Computed values

- free-standing (100) slab of antipolar orthorhombic (Pbca) ZrO₂ with 6 cation layers, Miller indices referred to a 10.1 × 5.3 × 5.1 Å cell, NH substituted for O, 2 per 27 Å² surface cell on each side: HSE06 on r²SCAN+rVV10 geometries (remark: not checked against measurements) surface energy γ (mean of both faces, relative to the crystal and free NH3 and H2O at 0 K) 2.76 J m⁻², relative energy ΔE with the bulk m-phase (P21/c) and isolated NH₃ and H₂O at 0 K as reference states 823.0 meV per cation, E_rel of the parent crystal (reference: bulk monoclinic P21/c) 55.1 meV per cation, ΔE per O → NH substitution vs. the bare slab (NH₃ in, H₂O out, negative if favorable) 0.841 eV
- substrate-free Hf₀.₅Zr₀.₅O₂ film 5 cation layers thick, cut parallel to the (111) plane of the monoclinic P21/c crystal, Hf/Zr alternating plane by plane, after adsorption of 6 H₂O per side per 49 Å² cell: PBEsol on r²SCAN+rVV10 geometries (remark: the same calculation in r2SCAN+rVV10 missed its lab check) surface energy γ (mean of both faces, relative to the crystal and free H2O at 0 K) -0.74 J m⁻², binding energy per adsorbed H₂O relative to the pristine film (negative for favorable binding) -1.061 eV
- free-standing HfO₂ slab (parent phase: polar orthorhombic Pca21, orientation: (011), cation layers: 12), P_s along c, 1×2 surface mesh, O²⁻ added to and removed from the positive and negative faces respectively, 1 each per 74 Å² cell: r²SCAN+rVV10 (remark: not checked against measurements) surface energy γ (mean of both faces) 1.99 J m⁻², E_rel (reference: bulk monoclinic P21/c) 429.7 meV per cation, E_rel of the parent crystal (reference: bulk monoclinic P21/c) 44.8 meV per cation, per-pair energy of adding charges to the surfaces of the bare film (negative means energetically favourable) -3.794 eV, vacuum-level shift on going from the negatively to the positively polarised face -0.02 eV, IE shift vs. bare film (from bulk E_v, avg. of both faces) -0.25 eV
- a free-standing (001) film of 10 cation layers cut from rutile (P42/mnm) TiO2, 2×2 cell, with 8 H2O taken up on each face per 84 Å² cell: one-shot HSE06 on r²SCAN+rVV10 orbitals and geometries (remark: the same calculation in r2SCAN+rVV10 missed its lab check) surface energy γ (mean of both faces, relative to the crystal and free H2O at 0 K) -0.14 J m⁻², binding energy per adsorbed H₂O relative to the pristine film (negative for favorable binding) -0.955 eV
- monoclinic Al1 Cu1 (C2/m), (111)-oriented surface, outer planes as cut: AlCu/Cu/Al2/Cu2 at depths of 0.0/0.3/1.1/1.4 Å, axes: 12.1 × 4.1 × 6.9 Å: rev-vdW-DF2 (remark: not checked against measurements) surface energy γ 1.54 J m⁻²
- free-standing wz-GaN(11-20) (bulk space group P6_3mc, thickness of 10 cation layers), +2% in-plane biaxial strain, unpassivated: one-shot HSE06 on r²SCAN+rVV10 orbitals and geometries (remark: not checked against measurements) surface energy γ (mean of both faces, relative to the equally strained crystal) 1.75 J m⁻², energy relative to the bulk wurtzite (P63mc) phase without strain 350.5 meV per cation, energy of the equally strained crystal that it was cut from relative to the bulk wurtzite (P63mc) phase without strain 25.0 meV per cation
- unsupported (0001) slab of corundum-type α-Al₂O₃ (space group R-3c) containing 8 cation layers, indices w.r.t. 4.8×4.8×13.0 Å cell, O swapped for 2 F on both sides, 1× per side per 20 Å²: one-shot HSE06 on r²SCAN+rVV10 orbitals and geometries (remark: not checked against measurements) surface energy γ (mean of both faces, relative to the crystal and free HF and H2O at 0 K) -0.03 J m⁻², energy relative to the bulk α (corundum, R-3c) phase and free HF and H2O at 0 K -4.8 meV per cation, energy of the exchange reaction between the bare film and HF, evolving H₂O, per O replaced by 2 F (negative if exothermic) -2.165 eV, IE shift vs. bare film (from bulk E_v, avg. of both faces) 3.79 eV